| crystal | space group | system | functional | remark | result |
|---|---|---|---|---|---|
| gas-phase dissociative ionization e⁻ + MoCl3(NEt2) → MoCl2(NEt2)⁺ (rearranged) + Cl + 2 e⁻ | - | - | B2GP-PLYP-D3(BJ)//ωB97X-D3(BJ) | not checked against measurements | thermodynamic threshold (T = 0 K) 11.02 eV |
| perovskite-structured BaZrO3 | - | (001) film at +1% biaxial strain, space group Fmmm, pseudocubic axes a ≤ b, single domain at 0 K and fixed strain | r2SCAN+rVV10 with PBEsol's Born charges and ε∞ | not checked against measurements; its symmetry isn't settled | mean static relative permittivity 57.1; out-of-plane static dielectric constant 42.8; static κ along the a axis 62.9; static permittivity εb 65.6; static k value in the c direction 42.8 |
| bare W(110) slab | - | MoCl5 adsorbed on a full inhibitor layer of diethyl sulfide (bound by Et2S → C2H5S* + C2H5*; 2.7 per nm²), less one molecule per cell,, in-plane cell area 1.48 nm² | r2SCAN+rVV10 | the inhibitors move aside, over an unknown barrier | d_min(Cl_molecule–W_surface) 2.46 Å; d_min(Mo_molecule–W_surface) 2.68 Å; z(Mo, precursor) − z(top heavy atom, undisturbed layer) -2.0 Å; Bader net charge of the adsorbate -1.89 e |
| gas-phase InH2(OH2) fragmentation yielding InH2 and H2O | - | - | B2GP-PLYP-D3(BJ)//ωB97X-D3(BJ) | not checked against measurements | bond dissociation energy (BDE) at 0 K 0.34 eV |
| Pca2₁ HfO2 with 3.12% Sr on cation sites, compensated by vacancies on 1.56% of O sites | - | (111) film, -3% biaxial strain, Hf31SrO63 SQS cell, homogeneous polarization switching with polar and spacer layers interchanged | DFT (r2SCAN) | not checked against measurements | ferroelectric switching barrier 41.5 meV per formula unit; energy offset of the reversed-polarization state from the starting state, without dopant migration 36.2 meV per formula unit; switched charge density along c divided by two (Ps) 50.5 μC/cm² |
| O vacancy with two H inside, in amorphous InGaO (cation ratio In:Ga = 1:5) | - | - | DD-PBE0 | a learned potential made the glass; not checked against measurements | site-to-site variation (standard deviation) of the lowest single-step migration energy, H moving among metals at charge 0 0.38 eV; σ over sites of the lowest single-hop ΔE‡ for 2 M–H → M–H + OH at q = 0 0.34 eV; site-to-site standard deviation of the minimum single-hop activation energy for 2 M–H → H2 (q = 0) 0.30 eV |
| Al1 Sc1 | Pm-3m | fluorine trapped by the scandium vacancy, F coordinated by 2 Al and 3 Sc, vacancy formation energy included, F from HF releasing H2, removed Sc referenced to elemental Sc | RPBE on rescaled r2SCAN geometries | not checked against measurements | energy of solution ΔE_sol (ZPE not included) 0.93 eV; energy of solution corrected for zero-point vibrations using r2SCAN frequencies 0.86 eV |
| TaC | Fm-3m | randomly placed Cl atoms on C sites, 5.8 per 100 lattice sites, or 12% of the C sites | r2SCAN on PBEsol geometries | - | N(EF) 0.32 states/(eV atom) |
| amorphous InGaZnO4 | - | Zn atom (bonded to 4 O; to 5 O without the defect; 2.57 Å from the defect) at an O vacancy (charge +2; the missing O was bonded to 2 In and 2 Zn; nearest metals Zn at 2.1 Å, In at 2.3 Å, In at 2.4 Å, Zn at 2.6 Å and Ga at 3.2 Å) | DFT (r2SCAN) | such values missed their lab check; a learned potential made the glass | C_Q (e²qQ/h) of ⁶⁷Zn 23.4 MHz; ηQ 0.03 |
| isolated neutral Cd–Te atom pair | - | spin-polarized (unrestricted), lowest state found | scalar-relativistic r2SCAN | - | spin-squared expectation value ⟨S²⟩ at 0.8 Å 2.01; spin-squared expectation value ⟨S²⟩ at 0.9 Å 0.57; spin-squared expectation value ⟨S²⟩ at 1 Å 0.00; spin-squared expectation value ⟨S²⟩ at 1.1 Å 0.00; spin-squared expectation value ⟨S²⟩ at 1.2 Å 0.00; spin-squared expectation value ⟨S²⟩ at 1.3 Å 0.00 |
| hexagonal GaN | - | nickel replacing gallium (Ni_{Ga}), atoms exchanged with reservoirs of the pure elements | hybrid DFT (HSE06) | a hybrid suits this metal reservoir poorly; not checked against measurements | formation energy (EF = Eg/2) 2.55 eV; favoured charge state with the Fermi energy at the middle of the band gap 0.00 e; ΔEf(q = 0) with the Fermi energy at the VBM 2.55 eV; ΔEf(q = -1) with the Fermi energy at the VBM 4.26 eV |
| Si-Ge bond breaking by F⁻(aq) in SiGe modeled as a SiF3-GeH3 cluster | - | 3 added explicit waters, c(etchant) = 1 mol/L, along the associative path | r2SCAN-D4/SMD//B3LYP-D4 | this method missed its lab check | Gibbs energy ΔG of the 2-fold H-transfer transition state TS4 referenced to the separate reactants at 25 °C -9.5 kJ mol⁻¹; relative free energy of the product complex (PC) at 25 °C, with the sum of the isolated reactants set to zero -118.4 kJ mol⁻¹ |